formula  system  functional  remark  stable charge state at the VBM of GaAs [e]  stable charge state at the CBM of GaAs [e]
As dangling bond (backed by two Ga and one As) with O in place of the As near the interface of Al2O3 on As-terminated GaAs(001)  1.2 Å into GaAs from its As-terminated (001) underside, which forms interface 2 with Al2O3  r2SCAN  one site in one model; shallow levels aren't counted; the defect moves or rebonds away from this site  1  -2